| Compound | Space group | Method | Remark | Magnetization M [μB per atom] |
|---|---|---|---|---|
| Mn4CoAu | P42/mmc | DFT-r2SCAN | - | 0.0 |
| CrNiSi2 | P21 | DFT-r2SCAN | - | 0.4 |
| Mn2NiSi3 | P212121, orthorhombic | DFT-r2SCAN | - | 0.0 |
| FeTa3N6 | P1, triclinic | DFT-r2SCAN | - | 0.1 |
| VCrGe2 | Pbam | DFT-r2SCAN | the magnetic order is undecided | 0.0 |
| tetragonal SrC2 | - | DFT-r2SCAN | - | 0.0 |
| hexagonal ReB2 | - | DFT-PBEsol | - | 0.0 |
| ZnAuF3 | Pca21, orthorhombic | DFT-r2SCAN | - | 0.0 |
| AsF | P31, trigonal | r2SCAN+rVV10 | - | 0.0 |
| CuInAsO5 | P4/nmm, tetragonal | r2SCAN+rVV10 | the magnetic order is undecided | 0.1 |
| ZrPdB | Cmcm, orthorhombic | DFT-r2SCAN | - | 0.0 |
| Cs2SnGeCl6 | Fm-3m, cubic | HSEsol | - | 0.0 |